Calculated properties

Q: What does r2SCAN+U give for orthorhombic dysprosium orthoferrite?
A: The compression modulus is 197 GPa.

Task: estimate the HSE06 with independent particles result for orthorhombic Ca₂O₆TaTm (space group Imm2).
Answer: constringence from HSE06 hybrid-functional bands 39.3, independent-particle optical dielectric constant from the HSE06 band structure 3.53 and α_HSE06(193 nm) 20.84 per μm

Task: estimate the HSE06 result for Mg2ZnP2 (space group P3m1).
Answer: theoretical E_g (direct) 2.21 eV

Q: What does Boltzmann equation in the hybrid HSE06 give for orthorhombic Hf₂N₄Th (space group Pnma) (temperature: 300)?
A: The average phonon linewidth as a percentage of frequency at 300 K from a BTE calculation at the HSE06 level is 2.14 % and the relative coherence contribution to the lattice thermal conductivity at 300 K (BTE, HSE06) is 7.28 %.

Q: What does r2SCAN+rVV10 give for Ba5YO6 (space group C2/m)?
A: The net magnetic moment μ is 0.0 Bohr magnetons per atom.

Task: estimate the HSE06 result for CuZn2InSe4 (space group I-42m).
Answer: theoretical E_g (direct) 1.48 eV and theoretical SOC-corrected band gap 1.38 eV

Task: estimate the r²SCAN result for the (100) face of tetragonal B₄Ir₄Sr (space group P4₂/n).
Answer: E_surf 1.5 J/m^2

Q: What does r2SCAN+rVV10 give for monoclinic In₄SeTe₃ (space group P2/c)?
A: The net magnetic moment μ is 0.0 Bohr magnetons per atom.

Task: estimate the Meep, on r2SCAN result for orthorhombic CaGe (space group Cmcm) (gap: HSE06, wavelength: 300, period: 100, width: 30, height: 150).
Answer: WGP extinction ratio at λ = 300 nm 28.2 dB and wire-grid pass-axis transmission (300 nm) 56 %

Task: estimate the LDA result for the (001) face of tetragonal InSb₂Te (space group P4/mmm).
Answer: E_surf 0.4 J/m^2

Task: estimate the r2SCAN+rVV10 result for GdBiTe3 (space group R3m).
Answer: largest atomic magnetic moment 7.03 Bohr magnetons, μ_0M 0.00 T and lowest energy among non-FM spin configurations, referenced to FM -1 meV per magnetic atom

Task: estimate the PBEsol result for monoclinic BaO₈V₃ (space group P2₁/m) (temperature: 300, grain: 50) (remark: without scattering by spins).
Answer: lattice thermal conductivity along the most conductive direction at 300 K from the Boltzmann transport equation with PBEsol 1.93 W/mK, average lattice thermal conductivity of the isotopically pure crystal at 300 K (BTE, PBEsol) 1.29 W/mK, lattice thermal conductivity along the a axis at 300 K from the Boltzmann transport equation with the PBEsol functional 1.09 W/mK, lattice thermal conductivity along the b axis at 300 K from the Boltzmann transport equation with PBEsol 1.93 W/mK and κ_L along the c axis at 300 K from the phonon BTE with PBEsol 0.86 W/mK

Task: estimate the r²SCAN result for tetragonal NNbTa (space group P4/nmm).
Answer: lowest principal value of ρ_e-ph at 300 K from the r2SCAN functional 16.69 μΩ-cm

Q: What does PBEsol give for LaPd4Sn12 (space group Im-3)?
A: The mean atomic volume is 24 A^3/atom.

Q: What does r2SCAN, at 300 K with vibrations give for CrGeO4 (space group I41md)?
A: The V(300 K) from r2SCAN with phonon contributions is 9.46 A^3/atom.

Q: What does r²SCAN give for tetragonal Ba₃Mo₂O₇ (space group I4/mmm)?
A: The net magnetic moment μ is 0.0 Bohr magnetons per atom.

Task: estimate the HSE06 result for orthorhombic silver chromate (Ag₂CrO₄) (space group Pnma).
Answer: theoretical E_g (direct) 2.97 eV, density 5.44 g cm⁻³ and formation energy ΔE_cp relative to the most competing phases 16 meV/atom
Experiment gives it a density of 5.6 g/cm³.

Q: What does HSE06 give for cubic BaLa₂O₄ (space group Fd-3m)?
A: The theoretical E_g (direct) is 4.86 eV, the density is 5.56 g cm⁻³ and the formation energy ΔE_cp relative to the most competing phases is -2 meV/atom.

Task: estimate the r2SCAN+rVV10 result for orthorhombic In₃PSeTe₂ (space group Pmn2₁).
Answer: mean atomic volume 31 A^3/atom

Task: estimate the r2SCAN+U result for rhombohedral perovskite lanthanum cobaltite.
Answer: density 7.32 g cm⁻³ and formation energy ΔE_cp relative to the most competing phases -27 meV/atom
Experiment gives it a density of 7.3 g/cm³ (perovskite, from unit-cell volume).

Q: What does r²SCAN give for the (130) face of orthorhombic AuCuS (space group Cmcm)?
A: The E_surf is 0.4 J/m^2.

Task: estimate the r²SCAN result for tetragonal Ce₄MgN₅ (space group I4/mmm).
Answer: compression modulus 135 GPa

Task: estimate the HSE06 with spin-orbit coupling result for tetragonal AlCuHg₂Se₄ (space group I-42m).
Answer: theoretical energy gap 0.8 eV

Task: estimate the PBE0 result for delta-strontium metasilicate.
Answer: formation energy from the elements -3.1 eV/atom
As measured, SrSiO3 (C2/c) has a formation enthalpy of -390.4 kcal/mol (298 K).

Task: estimate the r²SCAN result for PrPt (space group Cmcm).
Answer: mean atomic volume 25 A^3/atom

Q: What does HSE06 give for Ho3NTe3 (space group Pnma)?
A: The mean atomic volume is 29 A^3/atom.

Task: estimate the r²SCAN result for MoB3 (space group R-3m).
Answer: density 5.83 g cm⁻³, formation energy ΔE_cp relative to the most competing phases -1 meV/atom, crystal binding energy relative to isolated atoms 6.37 eV/atom and density of states at the Fermi energy 0.11 per eV per atom

Task: estimate the Boltzmann equation in r2SCAN, with Sr's mass set to 10 result for trigonal Ge₄O₉Sr (space group P321) (temperature: 300, mass of: Sr, mass: 10.0).
Answer: mean relative phonon linewidth at 300 K (BTE, r2SCAN, one element's mass changed) 2.19 %, share of κ_lat due to interband phonon tunnelling at 300 K (r2SCAN, Boltzmann equation, mass substitution on one element) 28.85 %, four-phonon contribution to the total scattering rate of heat-carrying phonons at 300 K with one element's mass modified (BTE, r2SCAN) 16.9 % and κ-weighted median phonon MFP at 300 K with mass substitution on one element (Boltzmann transport, r2SCAN meta-GGA) 9.2 nm

Task: estimate the r²SCAN result for the (100) face of double perovskite Ba₂NbO₆Sc.
Answer: E_surf 1.2 J/m^2

Q: What does r²SCAN give for the (041) face of orthorhombic Er₂NiSn₆ (space group Cmmm) (no spin)?
A: The vacuum work function is 4.0 eV.

Q: What does r2SCAN+rVV10 give for the (0001) surface of Y3ScO6 (space group R-3)?
A: The E_surf is 1.6 J/m^2.

Task: estimate the r²SCAN result for the (31-3) face of monoclinic Au₅Mn₂Pd₅ (space group C2/m).
Answer: vacuum work function 4.9 eV